First-principles data

Task: estimate the DFT (PBEsol) result for the point defect In(Ti) in TiRuO4 (Cmmm, orthorhombic) (1-in-4 replacement).
Answer: density of states within about 0.4 eV of the Fermi level 0.558 states/eV per atom, net spin moment of the cell 0.000 μB and largest spin moment on one atom 0.000 μB

Task: estimate the DFT (PBE) result for ordered Ta0.5Nb0.5C (P3m1, trigonal).
Answer: density of states within about 0.4 eV of the Fermi level 0.742 states/eV per atom

Q: What does rev-vdW-DF2 give for AlB2-type VB2 (P6/mmm)?
A: The density of states within about 0.4 eV of the Fermi level is 0.390 states/eV per atom.

Task: estimate the PBE+D3(BJ) result for TiMoS4 (P-6m2).
Answer: density of states within about 0.4 eV of the Fermi level 0.219 states/eV per atom

Task: estimate the DFT (PBEsol) result for the point defect Bi(Ge) in Si4GeC3 (Cmm2, orthorhombic) (-3% biaxial strain in the (110) plane (indexed on the ordered cell), 1 in 4) (remark: doubtful).
Answer: density of states within about 0.4 eV of the Fermi level 0.126 states/eV per atom

Task: estimate the DFT (PBE) result for Ge substituting for Si in ScZnSi (P-6m2) (1 in 12).
Answer: density of states within about 0.4 eV of the Fermi level 0.421 states/eV per atom

Task: estimate the DFT (PBEsol) result for the point defect B(N) in TiMoN2 (P-3m1, trigonal) (1-in-18 replacement).
Answer: density of states within about 0.4 eV of the Fermi level 0.433 states/eV per atom

Q: What does DFT (PBEsol) give for Fe2CoPd (P4/mmm, tetragonal)?
A: The density of states within about 0.4 eV of the Fermi level is 0.834 states/eV per atom, the spin polarisation near the Fermi level is -53.60 % and the largest spin moment on one atom is 2.790 μB.

Q: What does DFT-LDA give for a two-dimensional structure of RhAsI (remark: doubtful)?
A: The density of states within about 0.4 eV of the Fermi level is 0.589 states/eV per atom.

Q: What does DFT (PBE) give for a neutral Zr vacancy in ZrTaC2 (R-3m) (28-atom cell)?
A: The density of states within about 0.4 eV of the Fermi level is 0.224 states/eV per atom.

Q: What does DFT (PBEsol) give for the point defect Vac(V)^× in Rb4VS4 (P-43m, cubic) (36-atom supercell)?
A: The density of states within about 0.4 eV of the Fermi level is 0.218 states/eV per atom, the net spin moment of the cell is 0.022 μB and the largest spin moment on one atom is 0.005 μB.

Task: estimate the DFT (PBE) result for Li2Ga2AlGe (P1).
Answer: density of states within about 0.4 eV of the Fermi level 0.261 states/eV per atom

Q: What does DFT-LDA give for the point defect Cl(Se) in a sheet of TaSe2 (doped with 12.5% chlorine)?
A: The density of states within about 0.4 eV of the Fermi level is 0.492 states/eV per atom.

Q: What does AM05 give for the point defect Ni(Ti)^× in NiTi2 (Fm-3m, cubic) (24-atom supercell)?
A: The density of states within about 0.4 eV of the Fermi level is 1.454 states/eV per atom.

Task: estimate the DFT (PBE) result for the point defect Re(W) in ordered W0.5Mo0.5GeSi (P4mm, tetragonal) (1-in-4 replacement).
Answer: density of states within about 0.4 eV of the Fermi level 0.191 states/eV per atom

Q: What does DFT (PBEsol) give for As substituting for Sn (next to 1 Si and 3 Sn) in SnSi2 (C2/m) (8.33% As)?
A: The density of states within about 0.4 eV of the Fermi level is 0.177 states/eV per atom.